Ba4Ag2N [P21/m, monoclinic], (010) face, 11.5 Å film by hybrid DFT (HSE06) (remark: doubtful: the cells may differ in a second way, such as a distortion that only some of them made, so their differences needn't come from the stated change) -> WF 2.2 eV
Zr3Ti2Ag [P4/mmm, tetragonal], (110) face, 10.8 Å film by DFT (PBEsol) -> WF 3.9 eV
YIr4Ga6 [I-42m, tetragonal], (001) face, 4.6 Å film by DFT (LDA) (remark: doubtful) -> WF 4.9 eV
Ba4Sr4Ca5 [I4/m], (101) surface, 11.0 Å film by DFT (r2SCAN) -> WF 2.5 eV
CrAs2 [Cmc21], (010) surface, 11.3 Å film by MS-B86bl -> WF 4.8 eV
LaIrZn, slab cut parallel to the (11-20) plane, about 11 Å thick, with Ru for the outermost Ir by DFT (PBEsol) -> WF 3.3 eV
Hf3S2SeTe3 [P31m, trigonal], atomically thin sheet, 2 layers by TM (remark: doubtful) -> WF 4.7 eV
Ni7Cu3 [C2/m, monoclinic], (110) face, 10.1 Å film by DFT (PBEsol) -> WF 4.9 eV